Relaxed structures from a DFT study of these cases:
- diethylzinc adsorbed on amorphous HfO2 with 6.7 OH per nm²
- the reaction ZnEt2 → ZnEt* + Et* (ZnEt2 = diethylzinc) on amorphous HfO2 with 6.7 OH per nm²
- the reaction O-H* + ZnEt2 → O-ZnEt* + C2H6 (ZnEt2 = diethylzinc) on amorphous HfO2 with 6.7 OH per nm²

They can include metastable forms and reference structures, such as a clean host or a free molecule. Learned potentials proposed many of the starting structures, and made any amorphous part.

A slab (C2H18Hf28O63Zn), relaxed in r2SCAN+rVV10 with the first 49 atoms held:
112
Lattice="11.0452 0 0 -0.3012 10.8186 0 0 0 35" pbc="T T F"
H 3.936 6.808 6
O 4.146 7.474 6.655
H 0.503 1.544 7.021
H 2.618 3.776 7.006
O 1.034 0.885 7.479
O 1.971 3.436 7.627
H 6.892 8.544 7.691
O 1.544 9.102 7.87
O 9.528 8.735 8.066
Hf 3.057 7.979 8.209
H 4.377 10.627 8.22
O 2.018 6.307 8.3
O 4.565 9.685 8.312
O 6.901 8.256 8.61
Hf -0.088 9.996 8.558
O 10.165 4.413 8.75
Hf 2.333 1.742 8.914
O 4.261 1.958 8.916
Hf 1.026 4.792 8.981
H 6.879 6.044 8.958
O 9.872 0.572 9.287
O 6.962 5.309 9.578
O 7.57 2.533 9.751
Hf 8.725 8.243 9.782
O 1.72 0.124 9.932
Hf 5.617 9.168 10.042
O 1.548 3.061 10.13
Hf 8.717 4.309 10.109
O 3.958 7.954 10.117
Hf 5.618 2.347 10.356
O 9.403 6.454 10.39
O 10.53 9.066 10.431
O 5.564 0.263 10.567
Hf 8.797 1.012 10.78
O 7.66 9.826 10.836
O 0.983 5.385 10.872
O 5.046 4.194 10.951
O 6.887 7.56 10.973
O 9.74 2.813 11.216
Hf 6.206 5.764 11.69
O 1.466 8.172 11.661
Hf 0.732 10.249 11.7
Hf -0.152 6.857 11.828
Hf 0.517 3.438 11.92
O 7.726 4.499 11.956
O 4.279 2.08 12.061
O 6.846 1.814 12.203
Hf 3.387 7.977 12.179
O 5.192 9.052 12.168
O 9.979 0.16 12.248
O 0.995 1.485 12.346
O 4.175 6.119 12.334
Hf 5.152 0.299 12.642
O 10.294 5.044 12.598
O 2.797 10.184 12.551
Hf 4.028 3.983 12.793
O 9.413 8.1 12.814
Hf 7.385 8.69 12.753
O 2.073 3.926 13.145
O 6.762 6.881 13.461
O 6.701 10.455 13.498
Hf 7.49 3.137 13.585
O 5.8 4.289 13.578
O 0.461 9.911 13.736
O 0.415 6.869 13.92
Hf 10.789 1.059 13.981
O 8.862 1.722 14.216
O -0.075 3.154 14.215
O 3.023 8.127 14.255
O 4.445 0.161 14.529
Hf 10.255 5.155 14.584
O 8.3 4.713 14.82
H 5.762 4.986 14.816
Hf 10.175 8.61 14.761
Hf 2.276 10.113 14.759
O 7.919 8.745 14.885
O 3.206 5.241 15.002
Hf 7.901 0.164 15.145
O 1.563 1.231 15.074
O 6.581 1.902 15.072
O 3.89 2.885 15.077
Hf 1.855 3.318 15.123
Hf 7.484 6.662 15.371
Hf 1.936 6.817 15.383
O 9.614 10.525 15.384
O 9.51 6.841 15.626
O 0.766 5.041 15.826
O 5.844 5.417 15.75
O 0.997 8.631 15.875
Hf 4.922 1.446 16.084
H 9.001 2.692 16.579
Hf 4.199 4.673 16.736
O 3.129 10.768 16.712
O 6.208 10.78 16.712
H 5.973 9.901 17.034
O 2.402 3.541 17.193
O 2.992 6.441 17.205
O 6.934 7.313 17.224
H 2.813 0.052 17.442
O 5.119 2.923 17.449
C 9.124 2.465 17.641
H 1.71 4.081 17.593
H 7.563 7.844 17.719
H 8.644 1.498 17.834
H 10.197 2.322 17.822
H 3.095 6.938 18.019
Zn 6.63 3.869 18.235
H 5.802 6.199 18.183
H 9.038 4.518 18.319
O 5.315 5.369 18.371
C 8.523 3.57 18.516
H 8.696 3.351 19.574
